Simulation summary

r²SCAN predicts that InGaAl4N3P3 (Cm) has a cell volume per atom of 16 Å3/atom.
PET-OMAD-S (machine-learned potential) predicts that LiCaAs (I4/mmm, #139) has a cell volume per atom of 21 Å3/atom.
MS0 gives Sr3SeTe2 (P-3m1) a cell volume per atom of 36 Å3/atom.
OFR2 gives BeZnSe2 (P3m1) (-3% uniaxial strain along [0001]) a cell volume per atom of 19 Å3/atom.